MnCo<sub>3</sub>Al<sub>4</sub> (space group P4/mmm)
functional: PBEsol+DMFT
largest lasting moment of a d shell in the paramagnet: 2.005 μB
largest instantaneous moment of a d shell: 2.599 μB